Computed values

Compound  System  Theory  Remark  Infrared intensity per cell for polarization perpendicular to the surface [km/mol]
α-cristobalite SiO2(101) with a single-silanol density of 4.9 nm⁻²  band of the O-H stretch of hydrogen-bonded OH bonded to Si (the lower in wavenumber of 2 such; one mode per cell) at the reacting site before the step In-O-H* + HfCl4 → In-O-HfCl3* + HCl (earlier: InMe3 binds at O-H and loses Me as CH4, then H2O replaces the grafted group's Me with OH, releasing CH4 (twice)), cell area 1.6 nm²  rev-vdW-DF2  not checked against measurements  140